First-principles data

With LAK on r2SCAN geometries, we obtain for an O atom (bonded to 1 Ga and 4 Zn; 2.67 Å from the defect) at interstitial H (charge -1; as H on metal; nearest metals Zn at 1.6 Å, Zn at 1.7 Å, Ga at 2.5 Å, Zn at 2.5 Å and Ga at 3.0 Å) in a-InGaZnO (In:Ga:Zn = 2:1:3) (remark: such values missed their lab check; a learned potential made the glass; usually not the lowest form at this charge) a nuclear quadrupole coupling constant C_Q of ¹⁷O of -1.02 MHz.
Calculations on vanadium (V, which isn't a vacancy) on Hf's site in monoclinic HfO2 (space group P21/c) (charge 0, spin 1/2, about C1 symmetry, nucleus: V with 7 O at 1.84 to 2.34 Å, part of the defect and with the most spin) with PBEsol on HSE06 geometries (remark: not checked against measurements) yield a CQ(⁵¹V) of 9.50 MHz.
Calculations on the Cl_Se defect in paraguanajuatite (bismuth selenide) (6c site, 3-fold coordinated by bismuth, average site–Bi distance 2.85 Å) with r2SCAN+rVV10 with HSE06 band edges (remark: a further charge may be stable; this method missed its lab check) yield an upper limit of the stable charge-state range of 1 e and a lowest value of q among the stable charge states of 0.00 e.
With DFT (PBEsol), we obtain for randomly placed N atoms on Si sites in TiSi (space group Pnma) (6.2 per 100 lattice sites, or 12% of the Si sites) (remark: many defects may have changed form on relaxing) a calculated density of 4.33 g/cm^3 and a volumetric strain with respect to the ideal crystal with an equal number of sites (error bar of at least 0.5 percentage points) of -2.0 %.
With LAK on r2SCAN geometries, we obtain for an O atom (bonded to 1 Ga and 2 Zn; 2.64 Å from the defect) at interstitial H (charge -1; as a hydroxyl; nearest metals Zn at 2.4 Å, Ga at 2.4 Å, Zn at 2.5 Å, Zn at 2.6 Å and Ga at 2.6 Å) in a-InGaZnO (In:Ga:Zn = 1:3:6) (remark: such values missed their lab check; a learned potential made the glass; metals trap two of the electrons, and in HSE06 such forms are almost never as stable as charge +1; includes a lasting rearrangement of the glass; the sign means little, as η is near 1) a nuclear quadrupole coupling constant C_Q of ¹⁷O of -3.20 MHz.
Calculations on Zr at the Mo(110)/β-Si3N4(0001) coincidence interface (1 solute per 1.05 nm², 15:2 surface unit cell match, twist angle 19.5°, Si3N4 strain 3.6% and 1.5%) with RPBE (remark: not checked against measurements; an idealized interface, with no sites tried inside the Si3N4) yield a minimum segregation energy over all sites, relative to a substitutional site in bulk Mo (negative if bound) of -1.47 eV.
With DD-r2SCAN, we obtain for C on O's site next to interstitial K in α-quartz SiO2 (space group P3221) (net spin 0 μB at charge +3 and 1 μB at charge +2) (remark: it has rearranged away from the named sites; the same atoms are lower as another defect; the pair isn't bound at some charges; an unsure charge correction) a mass-weighted structural difference ΔQ = (Σ mi ΔR_i²)^½ between charge states +3 and +2 of 9.73 amu^½ Å and a peak atomic displacement for the +3/+2 charge-state pair of 0.74 Å.
Calculations on the reaction Ti(N(CH3)2)3(Cp)* → Ti(cyclo[CCHCHCHCH])(N(CH3)2)3* + H* on Si-terminated C54-TiSi2(111) precovered with 7.7 CH3 per nm² (lateral cell area: 1.82 nm²) with harmonic transition-state theory on rev-vdW-DF2 (remark: this method missed its lab check on clean surfaces' barriers; the barrier may be too high, as the path starts above the reactants' lowest state; the surface itself rearranges; the layer rearranges into a higher form than its reference, and a lower one may exist; may be too fast, as any rise to the separated fragments isn't counted) yield a log10 of the reactive sticking coefficient at 300 °C, neglecting site blocking by the layer of -27.6.
Calculations on a Zn atom (bonded to 4 O; to 3 O without the defect; 2.90 Å from the defect) at interstitial H (charge -1; as H on metal; nearest metals In at 1.7 Å, Zn at 2.7 Å, Zn at 2.9 Å, Ga at 3.3 Å and Ga at 3.8 Å) in amorphous In-Ga-Zn oxide (In:Ga:Zn = 2:3:1) with LAK on r2SCAN geometries (remark: such values missed their lab check; a learned potential made the glass; usually not the lowest form at this charge; includes a lasting rearrangement of the glass) yield a ⁶⁷Zn C_Q of 32.1 MHz.
Calculations on the ligand transfer Cl* + Sn(acac)2 → acac* + SnCl(acac), which hands acac to a top La atom (originally bonded to 8 Cl) on LaCl3(10-10) surface (A = 1.96 nm² per surface cell) with r2SCAN+rVV10 (remark: this method missed its lab check on barriers; a more strongly bound state lies off this path) yield a largest cumulative energy rise from any state to a later one on the reaction and desorption pathway of 0.84 eV.
With r2SCAN ΔSCF, we obtain for the Mo_Ga defect in gallium arsenide (GaAs) (charge -1, atom: Mo with 4 As at 2.43 to 2.44 Å, part of the defect) (remark: such values missed their lab check, which had only other elements; one k-point can split like atoms by about 0.3 eV) a Mo 3d BE shift referenced to the Mo_i defect with charge 0 of -0.26 eV, an initial-state component of the Mo 3d XPS chemical shift, referenced to the molybdenum interstitial in the 0 charge state of -0.27 eV and a final-state contribution to the Mo 3d core-level shift relative to interstitial Mo in charge state 0 of 0.01 eV.
Calculations on a surface Si atom (bonded to 4 N, and to N of the adsorbate; 1.5 Å below the adsorbate-free surface's top heavy atom) beside intact adsorbed NH3 on amorphous Si3N4 with 4.3 F and 4.3 NH per nm² (coverage 0.86 per nm²) with r2SCAN+rVV10 (remark: one small patch, and a learned potential made the glass; the surface is metastable, as it has a lower form) yield a shortest Si-N bond distance of 1.74 Å, a longest Si–N bond of 1.87 Å and a Si–N bond length to the adsorbate of 2.01 Å.
Calculations on defect complex of C_O and H near the interface of amorphous SiO2 on amorphous InGaZnO4 (d_int = 6.7 Å (in a-InGaZnO4, from interface #2)) with r2SCAN meta-GGA (remark: one site in one model; the passivant doesn't stay bonded at the defect; its depth differs with its charge; this method missed its lab check) yield an O–H interatomic distance, q = +7 of 0.973 Å, an oxygen–hydrogen harmonic stretching wavenumber, charge state +7 of 3587 cm-1, an anharmonic O-H stretch LVM frequency, charge state +7 of 3367 cm-1, a harmonic ω(O-D) at charge state +7 of 2611 cm-1 and an anharmonic stretch wavenumber of the O-D bond, charge +7 of 2495 cm-1.
With PBEsol on HSE06 geometries, we obtain for the Ni_Ti defect in rutile (titanium dioxide) (charge +1, spin 1/2, about C1 symmetry, nucleus: O with 3 Ti at 1.89 to 2.05 Å, 2.78 Å from the atom with the most spin, mean of 2 alike) (remark: this charge is never the stable one; the ground state is unsure) a ¹⁷O Fermi contact term of -2.48 MHz, an axial component of the ¹⁷O hyperfine tensor, (A∥ − A_iso)/2 of -4.86 MHz, a ¹⁷O quadrupole coupling constant of 0.87 MHz and a Voronoi spin population of the atom of 0.030 electrons.
Calculations on a surface Ga atom (bonded to 3 As, and to O of the adsorbate; 0.6 Å below the adsorbate-free surface's top heavy atom) beside intact adsorbed iPrOH on clean In0.5Ga0.5As(110) (θ = 0.69 nm⁻²) with PBEsol ΔSCF on r2SCAN+rVV10 geometries (remark: its lab check passed, but had no case like this; the alloy is an ordered stand-in) yield a Ga 2p3/2 binding energy shift relative to the substrate peak of 0.10 eV.
Calculations on I/Ir(100) with 3.4 I atoms nm⁻² adsorbed on the originally clean surface (A = 1.18 nm² per surface cell) with r2SCAN+rVV10 yield a pre-modification mean Bader charge of surface Ir that becomes bonded to 1 added I of -0.06 e, a final-state mean Bader charge of surface iridium bonded to 1 added I of -0.06 e, an avg. Ir-Ir back bond length, surface before modification, intact bonds, surface Ir with 1 added I of 2.673 Å and an avg. Ir-Ir back bond length, modified surface, intact bonds, surface Ir with 1 added I of 2.683 Å.